A two-dimensional crystal of ScTaS6 (Pm, monoclinic) (1-layer) was studied in PET-OMat-S+D3(BJ) (machine-learned potential), where its energy of cleavage equals 0.52 J m⁻².
A (001) thin film of TiO2 (thickness ≈ 9 Å, S substituted for the outermost O) was studied in HSE, where its CBM depth below vacuum equals 4.70 eV.
Within GGA-PBE, NbPS(001) surface (Immm, orthorhombic) (slab thickness = 18.0 Å) is found to have a surface energy of 1.18 J m⁻².
A sheet of CrCl3 (P3212) (1 layer) was studied in DFT-LDA, where its ionisation energy equals 6.55 eV.
Within PBE0, ordered K2Na2OI0.5Cl1.5 (Amm2, orthorhombic) is found to have a theoretical band gap of 3.31 eV.
A two-dimensional crystal of WSTe (R3m, rhombohedral) (number of layers: 2) was studied in PBE+D3(BJ), where its energy of cleavage equals 0.80 J m⁻².
Within GGA-PBEsol, the (010) surface of FeNiSi2 (Pmn21) (5.3 Å film) (remark: doubtful) is found to have a surface energy of 3.03 J m⁻².
Within GGA-PBE, In2AlP2Sb(010) surface (Imm2, orthorhombic) (slab thickness = 4.2 Å) is found to have an ionisation energy of 4.48 eV.